α-cristobalite SiO2(101) surface with 4.9 single silanol groups per nm², band of the symmetric C-H stretch of CH3 bonded to O (one mode per cell) at the reacting site after the step O-H* + Hf(MeCp)2Me(OMe) → O-Hf(MeCp)Me(OMe)* + MeCpH, slab model with a cell area of 1.6 nm² by DFT (PBEsol) (remark: not checked against measurements; the product may have lower forms) → infrared intensity (per cell, field normal to the surface) 43 km/mol